First-principles data

[DFT-HSE06] rhombohedral Sc4Ag2CuAl (space group R-3m), Au-for-Ag substitution (Au_Ag), 1 of 8 replaced: substitution energy E_sub = -1.22 eV
[HSE06+D3(BJ)] rhombohedral In3Se4 (space group R-3m), S-for-Se substitution (S_Se) (3-fold site), 1 of 16 replaced: substitution energy E_sub = -0.22 eV
[DFT-HSE06] orthorhombic Zn6SeTe5 (space group Pmm2), Al-for-Zn substitution (Al_Zn) (site 1 of 4), 1 of 12 replaced (remark: doubtful): substitution energy E_sub = 1.49 eV
[DFT-HSE06] monoclinic Cd3Hg2Se5 (space group Cm), Mg-for-Cd substitution (Mg_Cd) (site 2 of 2), 1 of 9 replaced (remark: doubtful: it includes the strain energy of another functional's geometry): substitution energy E_sub = -1.25 eV
[PET-OMat-S+D3(BJ) (machine-learned potential)] cubic Ba2MgH6 (space group Fm-3m), Ag-for-Mg substitution (Ag_Mg), 1 of 8 replaced: substitution energy E_sub = 2.32 eV
[DFT-HSE06] tetragonal BaCaZn (space group P4/nmm), Cu-for-Zn substitution (Cu_Zn), 1 of 8 replaced: substitution energy E_sub = 0.46 eV
[DFT-r2SCAN] Ag2Cu (space group P-3m1), Li substituting for Ag (site 1 of 3), 1 in 24: substitution energy E_sub = -0.51 eV
[DFT (LDA)] cubic antiperovskite copper palladium nitride, Pb-for-Pd substitution (Pb_Pd), 1 of 8 replaced (remark: doubtful: it includes the strain energy of another functional's geometry): substitution energy E_sub = 2.06 eV
[DFT (LDA)] tetragonal RuNbO4 (space group P-421m), Se-for-O substitution (Se_O) (next to 1 Nb and 2 Ru), 1 of 16 replaced (remark: doubtful: it includes the strain energy of another functional's geometry): substitution energy E_sub = 5.01 eV
[DFT-PBEsol] orthorhombic GeSi5 (space group Pmn21), Ga-for-Ge substitution (Ga_Ge), 1 of 4 replaced: substitution energy E_sub = 0.58 eV
[rMS-RPBEl] Nb3Cu2 (space group I4/mmm), V substituting for Nb (next to 2 Cu and 12 Nb), 1 in 15 (remark: doubtful: it includes the strain energy of another functional's geometry): substitution energy E_sub = -0.02 eV
[r²SCAN+rVV10] monoclinic FeCo2NiB4 (space group Pm), C-for-B substitution (C_B) (site 3 of 4), 1 of 16 replaced: substitution energy E_sub = 2.21 eV